Simulation summary

Formula; Case; Method; Remark; Result
reaction Ru(cymene)(tmm)* → Ru(CH2C(CH)CH2)(cymene)* + H* on Ru(0001) precovered with 10.1 H per nm²; 1.59 nm² cell, cymene: p-cymene, tmm: trimethylenemethane; r2SCAN+rVV10//rev-vdW-DF2; "the same calculation in rev-vdW-DF2 missed its lab check on clean surfaces' barriers; the search may have missed a lower arrangement of the layer"; E_TS − E_IS, with the adsorbed reactant as initial state 0.42 eV
reaction Ir(C2H4)2(Cp)* → Ir(C2H4)2* + (Cp)* on Ir(211) precovered with 1.6 (Cp) per nm²; 1.82 nm² surface supercell; optB88-vdW//rev-vdW-DF2; "the same calculation in rev-vdW-DF2 missed its lab check on clean surfaces' barriers; an adsorbate's ring lies on the surface, and has nearly left its metal; the barrier may be too high, as the path starts above the reactants' lowest state; the saddle has no imaginary mode on a rigid slab"; E_TS − E_IS, with the adsorbed reactant as initial state 0.35 eV
reaction Mo(PhEt)2* → Mo(cyclo[C(CHCH3)CHCHCHCHCH])(PhEt)* + H* on Mo(110) precovered with 0.6 PhEt per nm²; 1.75 nm² cell, PhEt: ethylbenzene; rev-vdW-DF2; this method missed its lab check on clean surfaces' barriers; E_TS − E_IS, with the adsorbed reactant as initial state 0.37 eV
the reaction Rh(C2H4)2(acac)* → Rh(C2H4)(acac)* + C2H4* on Rh(100); acac: acetylacetonate; rev-vdW-DF2; "this method missed its lab check; DFT didn't follow the whole path"; "E_TS − E_IS, with the adsorbed reactant as initial state 0.12 eV; transition-state energy relative to the gas-phase reactant -2.92 eV"